fluorinated α-Al2O3(0001) slab, 5.1 F nm⁻² terminal and 5.1 F nm⁻² bridging, recoil ejection of AlF from the surface, whole AlF group kicked away from the surface along its normal, ligands shared with neighbours included, 5 Al-O and 2 F-Al surface bonds, Al 3.24 Å below the topmost atom, 1.37 nm² slab cell at 0 K by r²SCAN+rVV10 on r²SCAN geometries (remark: not checked against measurements) => rigid separation energy of neutral AlF from the surface (no atoms relaxed) 14.73 eV
reconstructed m-HfO2(001) (initially bare) with 11.4 O→S substitutions per nm², recoil ejection of Hf from the surface, Hf given momentum along the outward surface normal, 2 Hf-O and 5 Hf-S bonds to the rest of the surface, Δz = 1.36 Å below the highest atom, 1.06 nm² cell, 0 K by r2SCAN (remark: not checked against measurements) => energy to remove a neutral Hf atom to infinity without relaxation 17.71 eV
α-cristobalite SiO2(101) with 4.9 single silanols per nm² after addition of 3.7 HF per nm², recoil ejection of HF from the surface, centre-of-mass kick of HF away from the surface along its normal, not covalently bonded, F lying 0.45 Å below the highest atom, 1.63 nm² cell, 0 K by HSE06 on r²SCAN geometries (remark: not checked against measurements) => rigid separation energy of neutral HF from the surface (no atoms relaxed) 1.23 eV
clean TiN(100) after substituting O for N at 5.6 nm⁻², recoil ejection of Ti from the surface, Ti given momentum along the outward surface normal, 3 Ti-N and 2 Ti-O bonds to the rest of the surface, Δz = 0.27 Å below the highest atom, 0.71 nm² cell, 0 K by r²SCAN+rVV10 on r²SCAN geometries (remark: not checked against measurements; the free atom's calculated spin isn't the real one's) => energy to remove a neutral Ti atom to infinity without relaxation 8.13 eV
Si0.5Ge0.5(100)-(2×1) with one H on each dimer atom, then O added at 3.3 per nm², recoil ejection of SiH from the surface, collective outward-normal kick to SiH, 1 Si-Ge and 2 Si-O surface bonds, Si 1.36 Å below the highest atom, 1.22 nm² cell, 0 K by r2SCAN (remark: not checked against measurements) => rigid separation energy of neutral SiH from the surface (no atoms relaxed) 10.91 eV
F-modified H-Si(110) (originally one H on each top Si, 4.8 F/nm² in place of H), recoil ejection of SiF from the surface, surface-normal impulse toward the vacuum on all of SiF, linked to the slab by 3 Si–Si bonds, its Si located 1.29 Å below the uppermost atom, 1.25 nm² cell at 0 K by r²SCAN+rVV10 on r²SCAN geometries (remark: the same calculation in r2SCAN missed its lab check on differences between elements' cohesive energies) => rigid separation energy of neutral SiF from the surface (no atoms relaxed) 6.76 eV
initially bare Mo(100), then modified (added N: 7.6 per nm²), recoil ejection of N from the surface, kick along the outward normal to the N atom, which has 4 N-Mo bonds to the surface and lies 0.03 Å below the highest atom, 0.79 nm² cell at 0 K by RPBE on r²SCAN geometries (remark: the same calculation in r2SCAN missed its lab check on differences between elements' cohesive energies) => energy to remove a neutral N atom to infinity without relaxation 6.80 eV
clean Al(111) + 29.0 F/nm², recoil ejection of Al from the surface, kick along the outward normal to the Al atom, which has 6 Al-F and 3 Al-Al bonds to the surface and lies 0.98 Å below the highest atom, 0.83 nm² cell at 0 K by RPBE on r²SCAN geometries (remark: the same calculation in r2SCAN missed its lab check on differences between elements' cohesive energies) => energy to remove a neutral Al atom to infinity without relaxation 15.24 eV